Computed values

Calculations on MgCd<sub>3</sub>B<sub>8</sub> [P6/mmm, No. 191] with WC (remark: doubtful: it includes the strain energy of another functional's geometry) yield a ΔH<sub>mix</sub> relative to MgB<sub>2</sub> (P6/mmm) and CdB<sub>2</sub> (P6/mmm) of 1.025 meV per atom.